First-principles data

Mg14MnBi in P-6m2
functional: DFT (r2SCAN)
⟨V_Bader⟩(Mg): 14.6 Å^3
⟨V_Bader⟩(Mn): 56.1 Å^3
⟨V_Bader⟩(Bi): 51.7 Å^3

SrTh(PO4)2 in C2
functional: DFT (r2SCAN)
m_e*[010]: 7.5 m₀
a-axis electron effective mass: 26 m₀

SnOF2 in Pca21
functional: r2SCAN + spin-orbit coupling
SOC-corrected r2SCAN band gap: 3.02 eV

LaIrCuIn5 in Imm2
functional: DFT (r2SCAN)
⟨V_Bader⟩(La): 24.9 Å^3
⟨V_Bader⟩(Ir): 25.2 Å^3
⟨V_Bader⟩(Cu): 18.4 Å^3
⟨V_Bader⟩(In): 22.3 Å^3

Y3HfIr4 in P4/mmm
functional: DFT (r2SCAN)
⟨V_Bader⟩(Y): 13.7 Å^3
⟨V_Bader⟩(Hf): 12.2 Å^3
⟨V_Bader⟩(Ir): 25.3 Å^3

Pt2Cu in Pnma
functional: DFT (r2SCAN)
450 nm reflectance: 64 %
550 nm reflectance: 69 %
633 nm reflectance: 72 %
650 nm reflectance: 73 %

Y2Ru3Zn in R-3m
functional: DFT (r2SCAN)
mean net atomic charge of Y from Bader analysis: 1.57 e
mean net atomic charge of Ru from Bader analysis: -0.96 e
mean net atomic charge of Zn from Bader analysis: -0.24 e

ScMnSb2 in P4/nmm
functional: DFT (r2SCAN)
formation energy from the elements: -0.56 eV/atom

NbPdSn in P63/mmc
functional: DFT (r2SCAN)
mean net atomic charge of Nb from Bader analysis: 0.92 e
mean net atomic charge of Pd from Bader analysis: -0.91 e
mean net atomic charge of Sn from Bader analysis: -0.01 e

Hf6RuZn in I4/mmm
functional: DFT (r2SCAN)
5d-projected electron count per Hf site in the occupied bands: 3.1
occupied Hf 5d band centre relative to E_F: -1.82 eV
4d-projected electron count per Ru site in the occupied bands: 7.4
occupied Ru 4d band centre relative to E_F: -2.71 eV
3d-projected electron count per Zn site in the occupied bands: 9.9
occupied Zn 3d band centre relative to E_F: -7.73 eV

LaMn4As12 in Im-3
functional: DFT (r2SCAN)
calculated electronic band gap: 0.00 eV

CuAg2 in P4/nmm
functional: DFT (r2SCAN)
g(E_F): 0.27 per eV per atom

LaMgSn6 in P4/mmm
functional: DFT (r2SCAN)
lanthanum 5d density of states at the Fermi energy per eV per lanthanum atom: 0.53
lanthanum 4f density of states at the Fermi energy per eV per lanthanum atom: 0.16
tin 5s density of states at the Fermi energy per eV per tin atom: 0.069
tin 5p density of states at the Fermi energy per eV per tin atom: 0.39

Y2MgRu in P4/mmm
functional: DFT (r2SCAN)
volume per atom: 24.2 Å^3/atom

Mg2PtZn6 in P-3m1
functional: DFT (r2SCAN)
Drude plasma frequency: 5.93 eV
rms band velocity at the Fermi level: 8.37 ×10⁵ m/s
resistivity–mean free path product (ρλ): 12.8 ×10⁻¹⁶ Ω m²
lowest plasma frequency ω_p: 5.61 eV
max. plasma freq.: 6.52 eV
best-axis ρλ: 10.5 ×10⁻¹⁶ Ω m²

RbLaPuBr6 in P-31c
functional: r2SCAN+rVV10
m_e* (DOS): 18 m₀
conduction band effective density of states N_c at room temperature: 1.9e+21 cm^-3
energy separation to the next conduction band of the same spin: 0.00 eV
energy separation to the opposite-spin conduction band minimum: 0.12 eV
valence band DOS mass: 25 m₀
effective DOS N_v (T = 300 K): 3.2e+21 cm^-3